Calculated properties

r2SCAN+rVV10 gives the band of the Si-H stretch of SiH bonded to three Si (3 modes per cell) at the reacting site before the step Si-H* + Hf(NEtMe)4 → Si-Hf(NEtMe)3* + HNEtMe on H-terminated Si(100)-(2×1) (one H per dimer atom) (cell covering 1.2 square nanometres) (remark: not checked against measurements; this method's intensities are noisy on Si and Ge, and weak ones by twofold or more) an I_IR per cell (E ⊥ surface) of 55 km/mol.
DFT (PBEsol) gives the band of the antisymmetric C-H stretch of CH3 bonded to Si (6 modes per cell) at the reacting site after the step N-H* + SiMe3(NMe2) → N-SiMe3* + HNMe2 on SiO₂(101) (α-cristobalite, 4.9 NH₂/nm²) (cell covering 1.6 square nanometres) (remark: not checked against measurements; one of several forms of this termination; the product may have lower forms) an I_IR per cell (E ⊥ surface) of 14 km/mol.
rev-vdW-DF2 predicts that the band of the Si-N stretch of NH bonded to Hf and Si (2 modes per cell) at the reacting site after the step N-H* + Hf(NEtMe)4 → N-Hf(NEtMe)3* + HNEtMe on β-Si3N4(0001) with 6.0 NH2 and 6.0 NH per nm² (1.5 nm² cell) (remark: not checked against measurements; the product may have lower forms) has an I_IR per cell (E ⊥ surface) of 120 km/mol.